crystal & space group & case & method & remark & valence band maximum below the vacuum level [eV] & experiment \\
\hline
β-gallium telluride & - & 2D sheet, layer count 2 & rev-vdW-DF2 & - & 5.13 & GaTe (C2/m): ionisation energy 4.95 eV \\
wurtzite ZnS & P63mc & (11-20) surface, 9.5 Å film & PBEsol & - & 6.14 & ZnS (phase not stated): ionisation energy 7.5 eV \\
BiSbSTe₂ & R3m & 2D sheet, layer count 2 & PBE+D3(BJ) & doubtful & 4.87 & - \\
Na₄ZnCdS₄(001) & I222 & 16.3-Å-thick slab & LDA & - & 4.94 & - \\
SnSi2C3 & Imm2 & (100) surface, 9.7 Å film & LDA & - & 5.39 & - \\
InBP₂(11-20) & R3m & 5.4-Å-thick slab & PBEsol & - & 4.29 & - \\
gray tin (tin) & - & (111) surface plane, 7.6 Å film with H-terminated surfaces & r²SCAN+rVV10 & - & 4.82 & - \\
Zr₄N₄Cl₃Br & - & 2D sheet & PBE & doubtful & 6.55 & - \\
SnPtSe4 & C2/m & sheet, 2 layers & PBE+D3(BJ) & - & 5.33 & - \\
ordered Hg₀.₅Zn₀.₅Se(11-20) & P3m1 & 8.3-Å-thick slab & PBEsol & - & 5.63 & - \\
ZrSiN₂F₂ & - & thin (010)-oriented layer, around 7 Å in thickness, indices relative to the ordered structure's axes & HSE06@PBE & - & 6.73 & - \\
magnesium carbonate(110) & Pnma & 7.0-Å-thick slab & PBE & - & 6.45 & - \\
alumina & - & thin (0001)-oriented layer, ca. 13 Å thick, outermost aluminum exchanged for indium & PBEsol & - & 4.48 & - \\
3C-silicon carbide(110) & F-43m & 6.2 Å film with H-terminated surfaces & AM05 & - & 5.05 & - \\
Sb2S3 & R-3m & sheet, 1 layer & PBE+D3 & - & 5.93 & - \\
ordered Ge₀.₅Sn₀.₅O₂(010) & Cmmm & 6.6-Å-thick slab & PBE & - & 7.68 & - \\
ordered Sc₀.₅Al₀.₅N(11-20) & R-3m & 4.5-Å-thick slab & PBEsol & - & 3.65 & - \\
BaGa2As2 & P21/c & (010) surface, 9.9 Å film & PBEsol & - & 3.42 & - \\
ordered W₀.₅Mo₀.₅Se₂ & Cm & 2D sheet, layer count 2 & rev-vdW-DF2 & doubtful & 5.31 & - \\
WMo2S6 & - & sheet & LDA & - & 6.11 & - \\
delafossite silver aluminate(11-20) & R-3m & 5.8-Å-thick slab & LDA & - & 5.63 & - \\
ordered Ga₀.₆Al₀.₄Sb(100) & Imm2 & 6.5-Å-thick slab & r2SCAN & - & 4.94 & - \\
SnSiO4 & I-4 & (100) surface, 10.5 Å film & RPBE & - & 7.82 & - \\
ScZnAlO₄(11-20) & R3m & 4.8-Å-thick slab & r2SCAN & - & 5.93 & - \\
HfSSe & P3m1 & 2D sheet, layer count 5 & LDA & doubtful & 5.78 & - \\
bismuth bromide & C2/m & 2D sheet, layer count 2 & HSE06@PBE & - & 7.63 & - \\
ZrSeS & - & 2D sheet & HSEsol & doubtful & 6.25 & - \\
Sn₂Ge₂SSe₃ & Pm & 2D sheet, 1 ML & LDA & doubtful & 5.07 & - \\
chalcopyrite silver aluminum selenide(110) & - & 10.4-Å-thick slab & PBEsol & - & 5.81 & - \\
TlSe-type TlInS2 & I4/mcm & (100) surface, 3.9 Å film & r²SCAN+rVV10 & - & 5.91 & - \\
TaVO₅(010) & P2₁/m & 3.7-Å-thick slab & HSE06 & - & 7.92 & - \\
CdHgSSe(11-20) & P3m1 & 6.5-Å-thick slab & PBE & - & 5.84 & - \\